Simulation summary

According to DFT (r2SCAN), WMoN2 (space group P63/mmc) (remark: doubtful) has an energy relative to the P3m1 order with 6% unlike pairs of -53.75 meV/atom. According to PET-OMAD-S+D3(BJ) (machine-learned potential), ordered WSe1.5Te0.5 (space group P3m1) (P3m1 ordering, 24% unlike pairs) has an energy relative to the P3m1 order with 6% unlike pairs of -0.582 meV/atom. According to hybrid DFT (HSE06), Mo2Se3Te (space group P-3m1) (remark: doubtful: it includes the strain energy of another functional's geometry) has an energy relative to the P3m1 order with 6% unlike pairs of 1.209 meV/atom.